Calculated properties

Within r2SCAN+U, KVHSe2O7 (space group P21/m) is found to have an electron effective mass of 6.00 m_0.

CaLa₂Ni₂Pt₇ (space group R-3m) was studied in r2SCAN, where its N(EF) including spin-orbit coupling equals 0.53 per eV per atom and its E_coh (SOC) equals 5.42 eV/atom.

Within r2SCAN+rVV10, C₁₀H₁₆CaCuO₁₀ (space group P-1) is found to have an E_f of -0.82 eV/atom.

Ac₂CuNiO₆ (space group Fm-3m) was studied in r2SCAN+U, where its calculated band gap Eg equals 0.00 eV.

Ca2Pd2In (space group Cmmm) was studied in r2SCAN, where its volume-normalised absorption cross-section of a small spherical particle in water over 400–700 nm equals 28 μm²/μm³ and its volume-normalised absorption cross-section of a small spherical particle in water over 700–1350 nm equals 7.9 μm²/μm³.

Within r2SCAN+rVV10, YAgSnCl₆ (space group P-31c) is found to have an average Bader volume per Ag atom of 19.1 Å^3, an average Bader volume per Y atom of 14.0 Å^3, an average Bader volume per Sn atom of 22.3 Å^3 and an average Bader volume per Cl atom of 31.5 Å^3.

Within r2SCAN, LaMg₈Zn₄ (space group I4/mmm) is found to have a shear modulus of elasticity of 39.9 GPa, a tensile modulus of 95.2 GPa, a Poisson's ratio of 0.19, a mass density of 3.74 g cm⁻³, a bulk modulus of 51.3 GPa and a universal anisotropy factor AU of 0.10.

TbRhO3 (space group Pnma) was studied in r2SCAN (remark: 4f levels left out), where its calculated band gap Eg equals 1.16 eV.